With DFT-HSE06, we obtain for Er2TbCs3S6 [C2/m] (remark: 4f levels left out) a computed band gap of 2.99 eV.

With DFT-HSE06, we obtain for FeP2TeO8 [P-1] a computed band gap of 3.10 eV.

With GW (G0W0 from r²SCAN), we obtain for Au2ZnO4 [I4_1/a] a computed band gap of 2.77 eV.

With r²SCAN+rVV10, we obtain for Tl2BaNb2O7 [C2/m] a computed band gap of 1.94 eV.

Calculations on Li2SmErSe4 [P2/m] with DFT-HSE06 (remark: 4f levels left out) yield a computed band gap of 2.28 eV.

With DFT-HSE06, we obtain for NbPa2AgO8 [I-4] a computed band gap of 3.44 eV.

With DFT-HSE06, we obtain for Mn3LiS6 [C2/m] a computed band gap of 0.57 eV.

Calculations on NpTl2O2Cl4 [C2/m] with r²SCAN+U yield a computed band gap of 1.79 eV.

Calculations on Li2CaMnCl8 [P-1] with r²SCAN+U+rVV10 yield a computed band gap of 0.77 eV.

With r²SCAN+rVV10, we obtain for HgPbTlCl5 [C2/c] a computed band gap of 2.86 eV.

Calculations on Nb3GaBa4O12 [Im-3m] with DFT-HSE06 yield a computed band gap of 0.00 eV.

Calculations on V2CoRaNa2O8 [P-3] with DFT-HSE06 yield a computed band gap of 3.72 eV.

Calculations on C9H13N5O6 [P-1] with DFT-HSE06 yield a computed band gap of 3.04 eV.

With DFT-HSE06, we obtain for C30H22 [P-1] a computed band gap of 3.82 eV.

Calculations on Sc2YN3 [P-3m1] with GW (G0W0 from r²SCAN) yield a computed band gap of 1.06 eV.

With r²SCAN+rVV10, we obtain for NaHgSb [P63mc] a computed band gap of 0.00 eV.

Calculations on KBS4O12Cl4 [Cc] with DFT-HSE06 yield a computed band gap of 6.59 eV.

With DFT-HSE06, we obtain for In2ZnTe2S2 [C2] a computed band gap of 1.51 eV.

Calculations on Ga2InRbI8 [P-3] with r²SCAN+rVV10 yield a computed band gap of 2.14 eV.

Calculations on AlCuOSe [P4/nmm] with DFT-HSE06 yield a computed band gap of 0.00 eV.

With DFT-HSE06, we obtain for C6H6FeN3O2S [P-1] a computed band gap of 2.36 eV.

Calculations on RhCrBr6 [C2] with DFT-HSE06 yield a computed band gap of 2.68 eV.

With r²SCAN+rVV10, we obtain for PdCs2Cl2F2 [Cmmm] a computed band gap of 1.98 eV.

Calculations on NbMnTlTe3 [P2_1/m] with DFT-HSE06 yield a computed band gap of 0.00 eV.

Calculations on KCuS2O8 [P-1] with DFT-HSE06 yield a computed band gap of 2.12 eV.

Calculations on V4C2AsP [P-6m2] with DFT-r2SCAN yield a computed band gap of 0.00 eV.

Calculations on In3CuSb2Te2 [P-4m2] with DFT-HSE06 yield a computed band gap of 0.56 eV.

With DFT-HSE06, we obtain for V4CrFe3O16 [C2] a computed band gap of 3.23 eV.

Calculations on Cu2Pb2Br7 [C2/m] with DFT-HSE06 yield a computed band gap of 1.21 eV.

Calculations on manganese(II) carbonate (MnCO3) [P2/c] with DFT-HSE06 yield a computed band gap of 5.27 eV.

With DFT-HSE06, we obtain for RuTlK2Br6 [P-1] a computed band gap of 1.80 eV.

Calculations on K3Ag2CdCl9 [P-3m1] with DFT-HSE06 yield a computed band gap of 0.00 eV.